Simulation summary

| Formula | Symmetry | Functional | Formation energy [eV/atom] | measured |
|---|---|---|---|---|
| HfGe4Bi5 | Pm, no. 6 | r2SCAN+rVV10 | -0.1 | - |
| Ge3N4 | Pnma, no. 62 | r²SCAN | 0.1 | Ge3N4 (phase not stated): formation enthalpy = -61.9 kJ/mol (298 K) |
| CuAu3Te4 | C2/m, no. 12 | r2SCAN+rVV10 | 0.1 | - |
| Cu2ThO4 | I41/a, no. 88 | r2SCAN+U | -2.2 | - |